compound & space group & system & functional & remark & result \\
\hline
anatase titania & I4$_{1}$/amd & nitrogen replacing oxygen complexed with nitrogen replacing oxygen, charge +1, spin 1/2, about Cs symmetry, nucleus: Ti with 4 O at 1.84 to 1.93 Å and 2 N at 1.90 to 2.23 Å, 2.23 Å from the atom with the most spin & HSE06 & hardly checked against measurements for such a metal; this charge is never the stable one; much of the isotropic part may be the PAW potential's error; the orbital term is left out, and may be large & principal ⁴⁷Ti hyperfine value (smallest in size) 2.36 MHz; principal ⁴⁷Ti hyperfine value (middle in size) 2.37 MHz; principal ⁴⁷Ti hyperfine value (largest in size) 3.57 MHz; core-polarization part of the isotropic ⁴⁷Ti hyperfine coupling 0.31 MHz \\
Si(111) bearing one H on each top Si atom, 5.2 per nm² of these then exchanged for F & - & one impact of a neutral 50 eV Ar atom, incident along the normal, on a line that passes 1.28 Å from F 1.6 Å above the top and 1.25 Å from Si 0.1 Å below the top, slab at 0 K, at the moment of the greatest force on the projectile & r²SCAN & not checked against measurements; one trajectory, not a mean & potential energy (relative to the slab at rest and the projectile far away) 24.83 eV \\
SrF$_{2}$ surface with (111) orientation & - & reaction Sr(CO)* + CO(g) → Sr(CO)2* at a top Sr atom (originally bonded to 7 F), 1.29 nm² cell & HSE06-D3(BJ)//r2SCAN+rVV10 & not checked against measurements; a state may be metastable & reaction energy of the ligand's uptake 1.66 eV \\
tantalum diffusion along the (10$\bar{1}$2)[1$\bar{2}$10] symmetric tilt grain boundary in hexagonal close-packed ruthenium & - & - & PBEsol & the same calculation in r2SCAN missed its lab check & activation energy including any defect formation (along [1-210]) 4.16 eV; activation energy including any defect formation (along [10-1-1]) 4.72 eV; activation energy in the easiest direction minus the bulk's -1.20 eV; activation energy in the easiest direction minus the bulk's, plus the segregation energy -1.76 eV \\
α-aluminum oxide & R$\bar{3}$c & zinc replacing aluminum complexed with a hydrogen interstitial defect, charge +1, spin 1/2, about C1 symmetry & DD-PBE0 on HSE06 geometries & - & net spin on all the Al atoms -0.02 electrons; net spin on all the H atoms 0.00 electrons; net spin on all the O atoms 1.02 electrons; net spin on all the Zn atoms 0.01 electrons \\
amorphous SiO$_{2}$ with a surface OH density of 4.1 nm⁻² & - & reaction O-Si(NCO)3* + H2O → O-Si(NCO)2(OH)* + HNCO (co-reactant's ligand exchange; following O-H* + Si(NCO)4 → O-Si(NCO)3* + HNCO; the grafted Si is bonded to one O of the surface), 1.45 nm² cell & transition-state theory on rev-vdW-DF2//r2SCAN+rVV10 & r2SCAN+rVV10 missed its lab check on barriers; a higher saddle may lie on the way; one patch of a glass that a learned potential made & log10 of the rate of crossing the barrier in s⁻¹ (from the gas at 1 Torr, per free site, 100 °C) -1.0; log10 of the rate of crossing the barrier in s⁻¹ (from the gas at 1 Torr, per free site, 200 °C) -0.7; log10 of the rate of crossing the barrier in s⁻¹ (from the gas at 1 Torr, per free site, 300 °C) -0.5; log10 of the rate of crossing the barrier in s⁻¹ (from the gas at 1 Torr, per free site, 400 °C) -0.3; log10 of the rate constant of crossing the barrier in s⁻¹ (from the adsorbed state, 100 °C) 2.9; log10 of the rate constant of crossing the barrier in s⁻¹ (from the adsorbed state, 200 °C) 4.5 \\
amorphous gallium-zinc oxide (1:1 Ga:Zn) & - & O atom (bonded to 2 Ga at 1.82 to 1.83 Å), defect-free, quenched sample 8 & r²SCAN & such values missed their lab check; a learned potential made the glass; the sign means little, as η is near 1 & quadrupole coupling C_Q of ¹⁷O -4.85 MHz; field-gradient asymmetry η 0.95 \\
amorphous In-Ga-Zn-O (In:Ga:Zn = 1:4:1) & - & Ga atom (neighbours O at 1.84, 1.86 and 1.87 Å; nearest metal Zn at 2.92 Å; 1.92 Å from the defect) with the most spin in its sphere at an O vacancy holding one H (charge 0; as H on metal; the missing O was bonded to 1 In and 2 Ga; nearest metals Ga at 1.7 Å, Ga at 1.9 Å, In at 2.4 Å, Ga at 3.4 Å and Zn at 3.5 Å) & LAK on r2SCAN geometries & not checked against measurements; a learned potential made the glass; it may ionize in a larger cell; the isotropic part lacks core polarization; this form is never the stable one in HSE06 & isotropic ⁶⁹Ga hyperfine coupling 3144 MHz; principal ⁶⁹Ga hyperfine value (smallest in size) 3063 MHz; principal ⁶⁹Ga hyperfine value (middle in size) 3064 MHz; principal ⁶⁹Ga hyperfine value (largest in size) 3303 MHz \\
diffusion of the pair of substitutional In and a vacancy on Al sites along the Σ5 (210)[001] symmetric tilt grain boundary in L12 Al3Sc & - & - & PBEsol & not checked against measurements & migration barrier (along [001]) 0.91 eV; migration barrier (along [1-20]) 0.91 eV; migration barrier in the easiest direction minus the bulk's -0.14 eV; migration barrier in the easiest direction minus the bulk's, plus the segregation energy -1.39 eV \\
germanium (100)-(2×1) surface with one OH group and one hydrogen atom per dimer and the groups lined up on one side of the row & - & band of the bend of OH bonded to Ge (the higher in wavenumber of 2 such; one mode per cell) at the reacting site after the step O-H* + Hf(NEtMe)4 → O-Hf(NEtMe)3* + HNEtMe, 1.3 nm² cell & r2SCAN+rVV10 & the product may have lower forms & harmonic wavenumber 1091 cm-1 \\
gaseous Ir(MeCp)(CO)2 & - & name: dicarbonyl(methylcyclopentadienyl)iridium & G0W0@ωB97X-D3(BJ)//ωB97X-D3(BJ) & not checked against measurements & binding energy of occupied level 19 (counted from the highest, with levels of like energy grouped) 17.4 eV; binding energy of occupied level 20 (counted from the highest, with levels of like energy grouped) 18.3 eV; binding energy of occupied level 21 (counted from the highest, with levels of like energy grouped) 18.4 eV; binding energy of occupied level 22 (counted from the highest, with levels of like energy grouped) 18.7 eV; binding energy of occupied level 23 (counted from the highest, with levels of like energy grouped) 18.9 eV; binding energy of occupied level 24 (counted from the highest, with levels of like energy grouped) 22.0 eV \\
unpassivated Al(111) surface & - & reaction AlMe3 → AlMe2* + Me* (dissociative adsorption), 1.10 nm² cell & rev-vdW-DF2//r2SCAN+rVV10 & not checked against measurements & adsorption energy before reaction (negative if bound) -0.65 eV; reaction energy (from the separated reactants to the product) -0.53 eV \\
perovskite BaTiO3 with 3 Nd for Ba and 3 Al for Ti in 8 formula units & - & one quasi-random cell, stress-free, space group P1, pseudocubic axes a ≤ b ≤ c, single domain at 0 K and fixed strain & LDA & the same calculation in r2SCAN+rVV10 missed its lab check; functionals disagree over twofold along one direction; the cell is polar, so this may be a frozen ferroelectric's response & lowest principal static permittivity 52.2; middle principal static permittivity 113; highest principal static permittivity 146 \\
gaseous In(OMe)3 & - & name: trimethoxoindium & binary-encounter-Bethe (BEB) theory on G0W0 levels//ωB97X-D3(BJ) & not checked against measurements & total electron-impact ionization cross section at 100 eV 18.8 Å²; total electron-impact ionization cross section at 200 eV 15.7 Å²; total electron-impact ionization cross section at 500 eV 9.62 Å²; total electron-impact ionization cross section at 1000 eV 5.95 Å² \\
GaAlSb2 & P-4m2 & Ir on Ga's site, an ordered alloy, in the growth that favours it most, with chemical potentials relative to the elements of -1.59 eV for Ir and -0.41 eV for Ga & r2SCAN+rVV10 with HSE06 band edges & the defect may not keep this charge in a larger cell; not checked against measurements & formation energy with Fermi level at valence band top (charge +2) 3.44 eV \\
amorphous In-Ga-Zn-O (In:Ga:Zn = 10:1:1) & - & O atom (bonded to 3 In and 1 Zn; 2.96 Å from the defect) at an O vacancy (charge +2; the missing O was bonded to 2 In and 1 Zn; nearest metals Zn at 2.2 Å, In at 2.3 Å, In at 2.9 Å, Ga at 3.0 Å and In at 3.6 Å) & r²SCAN & not checked against measurements; a learned potential made the glass; without the cell's charged background, about 0.2 eV higher per unit of positive charge; with the core hole its sign may differ & initial-state O 1s binding-energy shift (relative to its element's mean in the defect-free film) 0.38 eV; initial-state O 1s binding-energy shift (relative to the same atom without the defect) 0.32 eV \\